Computed values

formula & symmetry & method & mean electron mass [m_e] \\
\hline
BiSr$_{2}$RbO$_{5}$ & Immm & r²SCAN & 0.62 \\
Be$_{2}$CsPH$_{2}$ & Cmcm & r²SCAN & 0.53 \\
Ba$_{4}$GeP$_{4}$ & P$\bar{4}$3n & r²SCAN+rVV10 & 2.00 \\
TlNaSe & Pnma & r²SCAN+rVV10 & 0.43 \\